Simulation summary

Q: What does DFT-PBE give for TiVO3 (space group R3c)?
A: The highest spin moment of any atom is 1.252 μB.